bond scission in Ta(CH3O)4(NH2)* to give Ta(CH3O)3(NH2)* and CH3O* on the N-terminated ε-TaN(10-11) slab
functional: rev-vdW-DF2
remark: this method missed its lab check; a bond is so stretched that an adsorbate may be little more than its pieces
E_a from the adsorbed reactant: 0.06 eV

orthorhombic antipolar ZrO2 (space group No. 61, Pbca) containing gadolinium on 12.5% of its cation sites and charge-balancing oxygen vacancies on 3.12% of its O sites, film constrained in plane to the (001) net of the polar phase, biaxially strained by +2%, own lowest-energy orientation, alloy modeled by one Zr28Gd4O62 SQS
functional: DFT-r2SCAN
remark: not checked against measurements; a more distorted form of the stress-free polar phase is lower
energy relative to the polar o-phase (Pca2_1) film: -22.2 meV per formula unit

gas-phase ligand exchange Ru(MeCp)2 + Al(CH3)3 → Ru(MeCp)(CH3) + Al(MeCp)(CH3)2
functional: r2SCAN-D4//ωB97X-D3(BJ)
remark: not checked against measurements; one step's saddle wasn't found in DFT
enthalpy of the singlet transition state for step 1 of 2 relative to the separated reactants at 298 K: 125.7 kJ/mol

HfC (Fm-3m, #225), Cr solute, chemical potentials bounded by the elemental phases or spontaneous vacancy formation, competing compounds not considered
functional: RPBE on r2SCAN geometries
remark: the same calculation in r2SCAN missed its lab check; this route is in doubt
equilibrium E_a for Hf-vacancy-assisted diffusion from the ground-state site, Hf-rich: 11.12 eV
equilibrium E_a for Hf-vacancy-assisted diffusion from the ground-state site, C-rich: 10.00 eV

amorphous Ga-Zn oxide (Ga:Zn = 5:1), H that isn't a hydroxyl's at an O vacancy holding one H (charge 0; with one electron trapped on metals)
functional: DFT-r2SCAN
remark: not checked against measurements; a learned potential made the glass; such forms are almost never the stable ones; some sites may ionize in a larger cell; some sites aren't minima in HSE06
average isotropic ¹H hyperfine coupling constant over 32 sites: 96 MHz
minimum isotropic ¹H hyperfine coupling constant over 32 sites: -1.0 MHz
A_iso(¹H) (maximum of 32 sites): 281 MHz
1σ(A_iso) for ¹H over 32 sites: 85 MHz
¹H A_iso, averaged over the 5 sites where it is bonded to 1 Ga: 28 MHz
¹H A_iso, averaged over the 16 sites where it is bonded to 2 Ga: 101 MHz

amorphous Ta2O5 with 4.7 OH groups/nm², N atom (in C6H16HfN2; bonded to 2 C and Hf; one of 2 alike) of the adsorbed product of the step O-H* + O-Hf(NEtMe)3* → (O)2Hf(NEtMe)2* + HNEtMe (earlier: Hf(NEtMe)4 binds at O-H and loses NEtMe as HNEtMe), adsorption density 0.79 nm⁻²
functional: r2SCAN+rVV10
remark: one small patch, and a learned potential made the glass; the surface is metastable, as it has a lower form; the product may have lower forms
distance from N to its nearest bonded C neighbour: 1.45 Å
longest N–C bond length: 1.46 Å
interatomic distance between bonded N and Hf atoms: 2.02 Å
height relative to the topmost heavy atom of the surface before adsorption: 1.5 Å

OH* on Al/Cu-terminated η2-CuAl(001) (b < c < a), cell cross-section 1.23 nm^2
functional: RPBE//rev-vdW-DF2
remark: not checked against measurements
average formation energy per adsorbate with respect to H2O and H2 gases, 0.8 adsorbates/nm²: -1.07 eV

β-Ga2O3, vacancy–In defect pair (V_Ga–In_Ga), charge -2, spin 1/2, on the Ga site with 4 O at a mean 1.84 Å and the Ga site with 6 O at a mean 2.00 Å, about Cs symmetry, nucleus: Ga with 4 O at 1.83 to 1.87 Å, 3.23 Å from the atom with the most spin, mean of 2 alike
functional: DD-PBE0 on HSE06 geometries
⁶⁹Ga quadrupole coupling constant: 15.2 MHz
site spin magnetisation (Voronoi-cell integration): -0.001 electrons

α-Al2O3 (R-3c, #167), vacancy–Mg defect pair (V_O–Mg_Al), spin-polarized, total moment 1 μB at charge state 0 and 0 μB at charge state -1
functional: DFT-r2SCAN
remark: such values missed their lab check
emission linewidth at 0 K for electron capture by the 0 charge state: 0.76 eV
spectral width of the emission at T = 0 K (h⁺ capture, initial q = -1): 0.79 eV

4H-SiC, Be–B defect pair (Be_Si–B_C), 4H polytype, charge 0, spin 1/2, on the hexagonal site of Si and the quasi-cubic site of C, about Cs symmetry, nucleus: C with 4 Si at 1.89 to 1.90 Å, 2.95 Å from the atom with the most spin, mean of 2 alike
functional: DFT-HSE06
remark: this charge is never the stable one; probably depends on the cell's size
smallest-magnitude principal component of the carbon-13 HFC tensor: -0.08 MHz
principal ¹³C hyperfine coupling constant of intermediate magnitude: 0.23 MHz
largest-magnitude principal component of the carbon-13 HFC tensor: 11.3 MHz
core contribution to A_iso(¹³C): -4.26 MHz

amorphous In-Ga oxide (In:Ga = 1:2), hydroxyl's O at an O vacancy holding two H (charge +2)
functional: r2SCAN ΔSCF
remark: a learned potential made the glass; some sites aren't minima in HSE06; some sites include a lasting rearrangement of the glass
1σ spread of the O 1s core-level binding-energy shift over 8 sites: 0.42 eV

a-InZnO (In:Zn = 1:2), Zn atom (bonded to 3 O; to 4 O without the defect; 2.04 Å from the defect) at an O vacancy (charge 0; the missing O was bonded to 5 Zn; nearest metals Zn at 1.7 Å, Zn at 1.8 Å, Zn at 2.0 Å, Zn at 2.1 Å and Zn at 2.5 Å)
functional: DFT-r2SCAN
remark: not checked against measurements; a learned potential made the glass; it may ionize in a larger cell; with the core hole its sign may differ
ΔE_B(Zn 1s, initial state) with respect to the pristine-film Zn average: 0.56 eV
Zn 1s binding energy shift in the initial-state approximation, relative to the same atom without the defect: 0.31 eV

InF3(01-12) surface, reaction In(PEt3)* + 3 F* → In vacancy + InF3(PEt3)(g) at a top In atom (originally bonded to 6 F), 1.17 nm^2 surface supercell
functional: r2SCAN+rVV10
remark: not checked against measurements
E_des(etch product): 4.83 eV

BN (F-43m), Mg on B's site, charge 0, spin 1/2, about C3v symmetry, nucleus: B with 4 N at 1.50 to 1.59 Å, 3.23 Å from the atom with the most spin, mean of 6 alike
functional: DFT-HSE06
remark: the sign means little, as η is near 1
¹¹B quadrupolar coupling constant C_Q: -0.58 MHz
asymmetry parameter η: 0.96

N-substituted 2H-MoS2 (P63/mmc, 2.08% of S replaced, N_N = 7.7×10²⁰ cm⁻³), layered bulk, periodic dopants (q = 0), undoped r2SCAN+rVV10 cell, w/o SOC
functional: LAK on r2SCAN+rVV10 geometries
remark: the same calculation in HSE06 missed its lab check
conductivity effective mass of the undoped host with the same number of holes in the rigid-band model: 0.853 m0
unscreened plasma energy of the undoped host in the rigid-band approximation at the same hole concentration: 1.11 eV

isolated Ni adatom on Ni(111) biaxially compressed by 3%
functional: r2SCAN+rVV10
remark: not checked against measurements
lowest hopping diffusion barrier: 0.098 eV

monoclinic ZrO2 (P21/c), W on Zr's site, charge 0, spin 1, about C1 symmetry, nucleus: W with 7 O at 2.02 to 2.20 Å, part of the defect and with the most spin
functional: PBEsol on HSE06 geometries
site spin magnetisation (Voronoi-cell integration): 1.345 electrons

the transition state of the gas-phase abstraction Ru(C2H5)Cp(CO)2 + O → Ru(C2H4)Cp(CO)2 + OH, triplet path
functional: ωB97X-D3(BJ)
modulus of the imaginary frequency ω‡: 927 cm-1
q_Hirshfeld (first reactant fragment): 0.14 e
spin density summed over the first reactant's atoms: 0.51

a-InGaO (In:Ga = 1:1), O atom (bonded to 1 In and 2 Ga at 1.84 to 2.15 Å), pristine structure from quench run 7
functional: r2SCAN with semicore states
remark: such values missed their lab check; a learned potential made the glass
¹⁷O quadrupole coupling C_Q (eQV_zz/h): 5.25 MHz

amorphous Ga-Zn oxide (Ga:Zn = 1:5), O atom (neighbours Ga at 1.85 Å (which has 4 O), Zn at 1.94 Å (4 O), Zn at 1.99 Å (4 O); 2.36 Å from the defect) at an O vacancy (charge +2; the missing O was bonded to 1 Ga and 2 Zn; nearest metals Zn at 2.0 Å, Zn at 2.7 Å, Ga at 2.7 Å, Zn at 2.8 Å and Zn at 3.0 Å)
functional: r2SCAN ΔSCF
remark: not checked against measurements; a learned potential made the glass; includes a lasting rearrangement of the glass; without the cell's charged background, about 0.2 eV higher per unit of positive charge
ΔBE(O 1s) relative to the O mean in the defect-free film: 0.05 eV

short-circuited metal-ferroelectric-metal capacitor with (001)-oriented Pca21 Hf0.5Zr0.5O2 and CoSi2(110) electrodes, thickness 8 cation planes, ordered alloy, CoSi2 (fluorite structure) strained to the film, abrupt single-domain model, P relative to cubic fluorite
functional: LDA on r2SCAN+rVV10 geometries
remark: the same calculation in r2SCAN+rVV10 missed its lab check; includes any change in the interface's bonding
change in electron barrier height on polarisation reversal (pointing away from the electrode minus towards it): -0.41 eV

Sn at the symmetric tilt GB in hcp Ru with boundary plane (11-22) and tilt axis [1-100], sitting substitutionally on Ru positions, solute excess counted as 4.23 solute atoms per nm²
functional: DFT-r2SCAN
min. Sn-Ru interatomic distance, d_min: 2.65 Å
q_Bader(Sn solute): 0.64 e
expansion normal to the boundary relative to the clean boundary: 0.13 Å

hafnon (HfSiO4), Fe interstitial, lowest-energy state along the hop path
functional: DFT-PBEsol
remark: not checked against measurements
relaxation volume of the defect with charge 0: 6.7 Å³

cleavage of the In–As bond by aqueous HF2⁻ in the In(OH)2(H2O)-AsH2 cluster model of InAs, microsolvated by 3 extra waters, 1 mol/L etchant, metal binds the entering ligand first
functional: PBE0-D3(BJ)/SMD//B3LYP-D4
remark: this method missed its lab check; the vibrations don't confirm a saddle; includes the metal's uptake of water; the metal may hold too few waters
G_rel of the 4th TS (In–As bond-breaking step, 25 °C, separated reactants as reference): 37.8 kJ/mol

second intermediate in the aqueous cleavage of the Si-N bond of Si(NHSiH3)2(NH2)-NHSiH3 (a cluster model of silicon nitride) by HF2⁻ with NH4⁺, 3 further explicit waters, etchant at 1 mol/L, its parts already together, associative path; at this point: adduct
functional: B3LYP-D4/C-PCM
d(Si–N) for the bond to the leaving group: 1.846 Å
silicon–fluorine distance in the new bond: 1.735 Å
∠(new bond, bond to LG): 88 deg

bare Ir(111), band of the Ir-H stretch of IrH bonded to 9 Ir (one mode per cell) at the reacting site before the step Cl* + H* → HCl (earlier: HCl dissociates at a bond to H), 1.0 nm² cell
functional: rev-vdW-DF2
remark: not checked against measurements
IR intensity per cell from the dynamic dipole normal to the surface: 0.5 km/mol

amorphous mixed oxide of indium, gallium and zinc in the atomic proportions 3:1:1, O atom (bonded to 3 In; 1.91 Å from the defect) at interstitial H (charge +1; as a hydroxyl; nearest metals Ga at 2.4 Å, In at 2.6 Å, Ga at 2.6 Å, In at 2.9 Å and In at 2.9 Å)
functional: DFT-r2SCAN
remark: such values missed their lab check; a learned potential made the glass
¹⁷O quadrupole coupling C_Q (eQV_zz/h): 4.42 MHz
electric field gradient asymmetry parameter: 0.35

the reaction CH3CHOH* → CH3CHO* + H* on Pt(111)
functional: RPBE//rev-vdW-DF2
remark: not checked against measurements
energy change of the surface reaction, each species adsorbed on its own: 0.64 eV

zinc-blende ZnS, P on the S site
functional: DD-RSH-CAM
remark: not converged with the cell's size; this method missed its lab check
(+1/0) level relative to the valence band maximum: 0.95 eV
donor ionization energy (+1/0): 3.15 eV

hexagonal La2O3 (P-3m1, #164), Sb on the La site, total magnetic moment 0 μB for q = +2 and 1 μB for q = +1, metastable configuration at q = +1
functional: DD-r2SCAN + one-dimensional multiphonon theory with HSE06 coupling
remark: one charge is never the lowest (negative U); one vibration describes it poorly; from an extrapolated curve; other routes probably dominate; depends on where the coupling is taken; such values missed their lab check badly, and real capture can be far faster
direct multiphonon electron capture cross-section at 300 K, charge state +2: 7.2e-16 cm²

rhombohedral Bi2Te3, Co on the Bi site, atoms exchanged with reservoirs of the pure elements
functional: rev-vdW-DF2 with HSE06 band edges
remark: not checked against measurements
ΔH_f (E_F = E_VBM + E_g/2): 1.50 eV
thermodynamically stable charge state at E_F = E_VBM + E_g/2: 0.00 e

aqueous cleavage of the Si-N bond of the silicon-rich nitride cluster model Si(SiH3)2(NH2)-NHSiH3 by H3PO4, 3 additional explicit H₂O, etchant at 1 mol L⁻¹, associative reaction path
functional: LC-ωPBE-D3(BJ)/SMD//B3LYP-D4
remark: this method missed its lab check
ΔG_RC relative to isolated reactants (T = 25 °C): -4.4 kJ/mol
ΔG for forming the first intermediate, an adduct, from the separate reactants at 25 °C: -22.5 kJ/mol
Gibbs energy ΔG of transition state 2 (transfer of hydrogen) relative to the infinitely separated reactants at 25 °C: -12.3 kJ/mol
G(INT2, adduct) − G(separated reactants) at 25 °C: -33.6 kJ/mol
Gibbs energy ΔG of the post-reactive complex relative to the reactants at infinite separation (25 °C): -19.7 kJ/mol